With rev-vdW-DF2, we obtain for Ba8Rh3Ag in R-3m a density of states within about 0.4 eV of the Fermi level of 0.640 states/eV per atom. Calculations on the neutral V(Rb) defect in RbFeSe₂ in C2/c (32-atom cell, from the pure elements) with HSE06 hybrid DFT (remark: doubtful: it includes the strain energy of another functional's geometry) yield a formation energy of 3.62 eV.